Computed values

Calculations on monoclinic As3S2 [#12] with HSE06+D3(BJ) yield an electronic DOS in a window of about ±0.4 eV centered on the Fermi energy of 0.305 states/eV per atom.
With LDA, we obtain for Cd substituting for In (next to 2 As and 2 N) in In2Al2NAs3 [Amm2] (12.5% Cd) an electronic DOS in a window of about ±0.4 eV centered on the Fermi energy of 0.260 states/eV per atom.
Calculations on orthorhombic Ga4IrCo3 [#47] with LDA yield an electronic DOS in a window of about ±0.4 eV centered on the Fermi energy of 0.580 states/eV per atom and a maximum site-projected spin moment of 0.048 μB.
Calculations on substitutional Bi on the W site (BiW) (site 1 of 4) in trigonal W2Nb2CN3 [#156] (8.33% Bi) with PBEsol yield an electronic DOS in a window of about ±0.4 eV centered on the Fermi energy of 0.280 states/eV per atom.
With r²SCAN+D3(BJ), we obtain for V2ZnN [R-3m] an electronic DOS in a window of about ±0.4 eV centered on the Fermi energy of 0.663 states/eV per atom.
With PBEsol, we obtain for tetragonal Zn3Fe2V [#123] an electronic DOS in a window of about ±0.4 eV centered on the Fermi energy of 0.629 states/eV per atom, a degree of spin polarisation around E_F of -11.11 % and a maximum site-projected spin moment of 2.364 μB.
Calculations on tetragonal SnAuPd2 [#123] with r2SCAN yield an electronic DOS in a window of about ±0.4 eV centered on the Fermi energy of 0.491 states/eV per atom.
Calculations on a neutral Sr vacancy (VSr) in tetragonal Ga4AuPd3Sr2 [#115] (30-atom cell) with r2SCAN yield an electronic DOS in a window of about ±0.4 eV centered on the Fermi energy of 0.457 states/eV per atom.
Calculations on hexagonal HfBe2 [#191] with r²SCAN+SOC yield an electronic DOS in a window of about ±0.4 eV centered on the Fermi energy of 0.514 states/eV per atom.
Calculations on substitutional Ni on the Al site (NiAl) in D0c AlPt3 (25% Ni) with HISS yield an electronic DOS in a window of about ±0.4 eV centered on the Fermi energy of 0.385 states/eV per atom, a degree of spin polarisation around E_F of -11.98 %, a total magnetic moment per cell of 1.154 μB and a maximum site-projected spin moment of 0.983 μB.
Calculations on substitutional Mo on the Zr site (MoZr) in tetragonal Ni2ZrSi2 [#139] (1 in 5) with r²SCAN+rVV10 yield an electronic DOS in a window of about ±0.4 eV centered on the Fermi energy of 0.554 states/eV per atom.
With r²SCAN+rVV10, we obtain for tetragonal AlGa4Co [#140] an electronic DOS in a window of about ±0.4 eV centered on the Fermi energy of 0.370 states/eV per atom.
With r²SCAN+SOC, we obtain for rhombohedral NbHf6C7 [#166] an electronic DOS in a window of about ±0.4 eV centered on the Fermi energy of 0.180 states/eV per atom.
With r²SCAN+D3(BJ)+SOC, we obtain for neutral Y on the Al site (YAl) in tetragonal AlY2Mg [#123] (32-atom cell) an electronic DOS in a window of about ±0.4 eV centered on the Fermi energy of 0.793 states/eV per atom.
With HISS, we obtain for Hf3NbAl2C2 [P3m1] an electronic DOS in a window of about ±0.4 eV centered on the Fermi energy of 0.236 states/eV per atom.
With TM, we obtain for a neutral La vacancy (VLa) in trigonal In2AuLa3Mg3 [#157] (27-atom cell) an electronic DOS in a window of about ±0.4 eV centered on the Fermi energy of 0.894 states/eV per atom.